Computed values

[r2SCAN+rVV10 on rescaled PBEsol geometries] Rh in Fm-3m, kink in the step along [011] on the (100) surface, unreconstructed, from the vicinal (29 -5 3) surface with kinks 10.7 Å apart and terraces 9.7 Å wide (remark: this method missed its lab check; not converged with the slab's thickness or the k-mesh): formation energy per kink = 217 meV, estimated mean kink–kink distance for noninteracting thermal kinks at T = 25 °C = 610 nm, estimated mean kink–kink distance for noninteracting thermal kinks at T = 200 °C = 27 nm, estimated mean kink–kink distance for noninteracting thermal kinks at T = 400 °C = 5.9 nm